Simulation summary

When dicobalt hexacarbonyl tert-butylacetylene adsorbed on a full inhibitor layer of (dimethylamino)trimethylsilane (bound by SiMe3(NMe2) + H* → SiC3H9* + C2H7N; 2.8 per nm²), less one molecule per cell, on a-SiO2 slab with 4.1 surface OH per nm² (1.45 nm² slab cell, gas phase at 10 Pa) is calculated with transition-state theory on ωB97M-V//r2SCAN+rVV10 (remark: not checked against measurements; its electronic state is in doubt; one patch of a glass that a learned potential made; the slab has a lower form; with estimated vibrations), the log10 of the equilibrium fractional coverage by the intact molecule at 250 °C, ignoring reactions is -6.9.

We ran transition-state theory on optB88-vdW//r2SCAN+rVV10 on the reaction [C2F3O2]* + HfCl4 → Cl* + [C2F3O2]HfCl3* at a full inhibitor layer of CF3COOH (bound by CF3COOH → C2O2F3* + ½ H2; 6.1 per nm²), less one molecule per cell, on bare Cu(111) (1.48 nm² cell, gas at 10 Pa) (remark: not checked against measurements; from a constrained structure, not a true saddle; the top may be a constrained point on the way into the layer; with estimated vibrations) and found that its common logarithm of the forward reaction rate coefficient (per second, from the adsorbed state) at 250 °C is 7.9.

We ran transition-state theory on ωB97M-V//r2SCAN+rVV10 on (cyclopentadienyl)tris(dimethylamido)zirconium adsorbed on a full inhibitor layer of (dimethylamino)trimethylsilane (bound by SiMe3(NMe2) + H* → SiC3H9* + C2H7N; 2.5 per nm²) on amorphous HfO2 with 6.7 OH per nm² (1.19 nm² cell) (remark: not checked against measurements; one patch of a glass that a learned potential made; with estimated vibrations) and found that its k_B T² d ln k_des/dT for molecular desorption at 250 °C is 0.81 eV, its log10 of the molecular desorption rate constant in s⁻¹ at 150 °C is 9.3, its log10 of the molecular desorption rate constant in s⁻¹ at 250 °C is 11.2 and its log10 of the molecular desorption rate constant in s⁻¹ at 350 °C is 12.4.

We ran transition-state theory on optB88-vdW//r2SCAN+rVV10 on the reaction Ru(EtCp)2 → C14H17Ru* + H* (by C-H scission, on the surface's metal atoms; Ru(EtCp)2 = bis(ethylcyclopentadienyl)ruthenium) at a full inhibitor layer of octylphosphonic acid (bound by OctPO3H2 → PC8H18O3* + ½ H2; 5.0 per nm²), less one molecule per cell, on clean (100) surface of TiN (1.78 nm² slab cell, gas phase at 10 Pa) (remark: not checked against measurements; a lower path may exist; from a constrained structure, not a true saddle; with estimated vibrations) and found that its lg of the reactive collision probability at the surface at 250 °C is -31.0.